DFT results

We ran DFT (r2SCAN) on Ca3Ga2Ge2 (calcium gallium germanide) (space group Immm) and found that its bulk modulus is 53 GPa.

We ran DFT (r2SCAN) on MgPd7Si2 (space group I4/mmm) and found that its bulk modulus is 161 GPa.

When the Mg-Pd-Sn compound Mg2Pd3Sn (space group P-3m1) is calculated with DFT (r2SCAN), the bulk modulus is 119 GPa.

When the La-Sc-Mg-Cu compound LaSc2MgCu4 (space group R-3m) is calculated with DFT (r2SCAN), the bulk modulus is 62 GPa.

We ran DFT (r2SCAN) on the La-Ni-Ag-Ga compound La2Ni3AgGa4 (space group P-4m2) and found that its bulk modulus is 101 GPa.

When C8H9F2N3O4 (space group P2_1) is calculated with r²SCAN+rVV10, the bulk modulus is 18 GPa.

When Pd3Ga2S2 (palladium gallium sulfide) (space group R-3m) is calculated with DFT (r2SCAN), the bulk modulus is 85 GPa.

We ran DFT (r2SCAN) on KNaEuNbO5 (space group P4/nmm) and found that its bulk modulus is 83 GPa.

We ran DFT (r2SCAN) on the Pt-Cu-Zn compound PtCuZn2 (space group Pmmn) and found that its bulk modulus is 159 GPa.

When Ir4InB4 (space group P42/n) is calculated with DFT (r2SCAN), the bulk modulus is 234 GPa.

We ran DFT (r2SCAN) on Sr3Sn2O7 (strontium tin oxide) (space group I4/mmm) and found that its bulk modulus is 140 GPa.

When Ga5P3Se2S (space group Pmm2) is calculated with DFT (r2SCAN), the bulk modulus is 61 GPa.